Computed values

Formula & Symmetry & Case & Method & Maximum local magnetic moment (PBEsol+U+V) [μ_B] \\
\hline
Ag2MnZrS4 & Pm & element: Mn & PBEsol+U+V (U and V by linear response) & 4.37 \\
Ba2MgMoO6 & Fm-3m & element: Mo & PBEsol+U+V (U and V by linear response) & 0.00 \\